According to DFT-PBEsol, a neutral palladium monovacancy in Ga5 La1 Pd1 (#123) (28-atom cell, chemical potentials of the pure elements) has a defect formation enthalpy ΔH_f of 2.6 eV. According to PET-OMAD-S (machine-learned potential), a Ba2 Pt3(1 1 0) slab (#64) (slab thickness = 7.3 Å) has a surface energy γ of 0.9 J/m2. At the DFT-PBEsol level, a Ca1 Mn1 O1 S1(1 0 0) slab (#36) (slab thickness = 5.6 Å) (remark: not the ground state) shows an ionization potential of 3.5 eV. At the PET-MAD-S 1.6 (machine-learned potential) level, As1 Ba4 H2 Sb1 (#74) shows a heat of formation of -1.1 eV atom⁻¹. According to DFT-PBEsol, Al4 Ga3 In1 N8 (#8) (remark: doubtful: it relaxed to a cell whose proportions differ from the given one's by over 8%) has a volume of 11 Å³ per atom. At the DFT-HSE06 level, a Hg3 Mg1 Te4(112̄0) slab (#160) (slab thickness = 11.5 Å) shows a CBM depth below vacuum of 4.1 eV. According to rVV10, S2 Se4 Sn2 V1 (#8) has a volume of 24 Å³ per atom. According to DFT-r2SCAN, a Ge2 Ni3 Sr1(101̄0) slab (#194) (slab thickness = 3.5 Å) has a density of states within about 0.2 eV of the Fermi energy of 0.967 states/eV per atom. According to DFT-r2SCAN, the (11-20) surface of CsCrSe2 (R-3m) (7.7 Å film) has a magnetization M of 0.8 μB per atom. According to SG4, the (11-20) surface of Ag4Cu3Al (R3m) (7.0 Å film) has a density of states within about 0.2 eV of the Fermi energy of 0.285 states/eV per atom. According to DFT-r2SCAN, CoPSe (P21/c) has a conduction-band effective mass of 0.73 m0. According to SOGGA11, BeSiAs2 (Pmn21) has a θ_D from the mean sound velocity of 427.7 K. At the vdW-DF-cx level, an Au1 Pd2 Sn4(1 1 0) slab (#12) (slab thickness = 7.5 Å) (remark: doubtful) shows a density of states within about 0.2 eV of the Fermi energy of 0.502 states/eV per atom. At the MACE-MPA-0 (machine-learned potential) level, Li1 O12 Sr4 Ta3 (#229) shows a heat of formation of -3.1 eV atom⁻¹. At the DFT-HSE06 level, an antimony-for-mercury substitution in wurtzite-stannite Cu₂HgSiSe₄ (1 out of 4) (remark: doubtful: it includes the strain energy of another functional's geometry) shows a substitution energy E_sub of 1.9 eV. According to DFT-PBEsol, an antimony-for-tellurium substitution (next to 2 Nb and 1 V) in a sheet of Nb3 Te8 V1 (doped with 4.17% antimony) (remark: not the ground state; doubtful: the cells may differ in a second way, such as a distortion that only some of them made, so their differences needn't come from the stated change) has a work function Φ of 4.6 eV.